First-principles data

Q: What does HSE06 give for CaPtAs2O8 in C2/m (+1% biaxial strain in the (001) plane)?
A: The volume is 13 Å³ per atom.

Q: What does PET-OMat-S (machine-learned potential) give for Hf2Ti4CN3 in C2?
A: The volume is 13 Å³ per atom.

Q: What does r²SCAN give for tetragonal SrYSn4 in I-4m2?
A: The volume is 31 Å³ per atom.

Q: What does PBEsol give for rhombohedral KMg2Cd2P3 in R-3m?
A: The volume is 23 Å³ per atom.